Simulation summary

We ran DFT (r2SCAN) on hexagonal Sc₃O (space group No. 182) and found that its logarithmic derivative of the magnetic moment with respect to volume is -0.38 and its bulk modulus −V(∂P/∂V) is 91.1 GPa. We ran DFT (r2SCAN) on orthorhombic GaScO₃ (space group No. 62) and found that its elastic constant C11 is 434 GPa, its elastic constant C12 is 162 GPa, its elastic constant C13 is 145 GPa, its elastic constant C22 is 244 GPa, its elastic constant C23 is 142 GPa and its elastic constant C33 is 361 GPa.